Calculated properties

formula	theory	remark	bond dissociation energy at 298 K (as an enthalpy) [kJ/mol]
gas-phase reaction SeMe(OEt) → SeMe + OEt	r2SCAN-D4//PBE0-D3(BJ)	not checked against measurements	202.6